Calculated properties

Crystal  Case  Functional  net spin magnetization summed over all Mg sites [electrons]  net spin magnetization summed over all N sites [electrons]  net spin magnetization summed over all O sites [electrons]
MgO  nitrogen–vacancy complex (N_O–Vac_O), spin-1/2 center with charge +2 and roughly C2 symmetry  HSE  0.05  0.80  0.15